First-principles data

Task: estimate the r2SCAN on HSE06 geometries result for the (H_i + B_Si) complex in alpha-quartz SiO2 (q = +1, S = 1/2, approximately C1 symmetry) (remark: HSE06, which gave the structure, may spread the hole too far).
Answer: net unpaired spin on all boron atoms combined -0.02 electrons, net unpaired spin on all hydrogen atoms combined 0.00 electrons, net unpaired spin on all oxygen atoms combined 1.03 electrons and net unpaired spin on all silicon atoms combined -0.01 electrons